When a complex of substitutional Ge on the Y site and an Y vacancy defect in cubic Y2O3 (-2 charge state, at the Y site coordinated by 6 O (2.28 Å) and the one coordinated by 6 O (2.25–2.33 Å)) is calculated with DFT (r2SCAN), the Bader charge of Y (one atom 4.4 Å from the defect's centre) is 2.19 e, the Bader charge of Y (one atom 4.5 Å from the defect's centre) is 2.19 e, the Bader charge of Y (one atom 4.7 Å from the defect's centre) is 2.20 e and the Bader charge of Y (one atom 5.3 Å from the defect's centre) is 2.19 e.